- MgAsPN4 (space group Cc): GGA-PBEsol lowest q = 0 optical phonon frequency ν_opt (minus sign if imaginary) 147.1 cm^-1, direction-averaged optical dielectric constant 4.604, static refractive index n(0) averaged over directions 2.146
- Al2IClBr4 (space group P1): r2SCAN+D3(BJ) formation energy -1.43 eV per atom
- BeZn4SeTe4 (space group Imm2), +0.5% biaxial strain in the (100) plane: PBEsol+U calculated VBM–CBM gap 1.52 eV
- Mg2ZrO4 (space group C2/m): optPBE-vdW formation energy -3.22 eV per atom